Computed values

We ran DFT (r2SCAN) on a V_{P}[0] center in argyrodite Li6PO5Br (supercell size: 52 atoms) and found that its cell spin magnetic moment is 5 μ_B and its highest spin moment of any atom is 1.147 μ_B. We ran hybrid DFT (HSE06) on monoclinic Fe5Ni7(100) surface (C2/m) (15.8 Å thick film) (remark: doubtful: the cells may be in different spin or electronic states, so their differences needn't come from the stated change) and found that its total magnetic moment per atom is 1.75 μ_B/atom. When cubic Ti3Te(111) surface (Pm-3m) (9.4 Å thick film) is calculated with r2SCAN+SOC, the work function Φ is 3.84 eV. When a Hf_{i}[0] center in hexagonal Hf3Ti2Pt3 (P6_3/mcm) (supercell size: 32 atoms) is calculated with DFT (r2SCAN), the DOS within ~0.4 eV of E_F is 0.866 states/eV per atom. We ran hybrid DFT (HSE06) on orthorhombic WVO4(100) surface (Pmn2_1) (5.6 Å thick film) and found that its conduction band minimum below the vacuum level is 3.76 eV. When an I_{Se} center (site 4 of 7) in trigonal NbW3Se7Te (P3m1) (1 of 21 replaced) is calculated with HSE06+D3(BJ) (remark: doubtful: it includes the strain energy of another functional's geometry), the substitution energy is 0.03 eV. When a Hf_{La} center (next to 3 Pt) in tetragonal La8IrPt5 (I-4) (12.5% Hf-doped) is calculated with DFT (r2SCAN), the length of lattice vector a is 8.950 angstrom, the unit cell dimension c is 9.245 angstrom, the average of the 3 shortest interatomic distances from the doping site is 2.777 angstrom and the relative change in mean atomic volume is -3.067 %. When orthorhombic YNiIn2 (Cmcm) is calculated with MACE-MPA-0 (machine-learned potential), the Voigt–Reuss–Hill shear modulus is 35.16 GPa, the VRH-averaged elastic modulus E is 91.09 GPa, the Poisson's ratio (Voigt–Reuss–Hill average) is 0.295, the longitudinal acoustic velocity (polycrystalline average) is 4.025 km s⁻¹, the S-wave velocity of the polycrystalline material is 2.170 km s⁻¹ and the Θ_D (elastic) is 261.5 K. When trigonal Ca2RuZn6(0001) surface (P-3m1) (5.8 Å thick film) is calculated with DFT (r2SCAN), the DOS within ~0.2 eV of E_F is 0.549 states/eV per atom. We ran DFT (PBEsol) on a neutral Ta vacancy in HfTaFe4 (F-43m) (24-atom cell) (remark: doubtful) and found that its cell spin magnetic moment is 23.13 μ_B. When a neutral Ir vacancy in HfZrMoIr (F-43m) (32-atom cell) is calculated with HISS, the DOS within ~0.4 eV of E_F is 0.562 states/eV per atom. We ran HISS on cubic V3Ru(110) surface (Fm-3m) (8.4 Å thick film) and found that its DOS within ~0.2 eV of E_F is 0.624 states/eV per atom.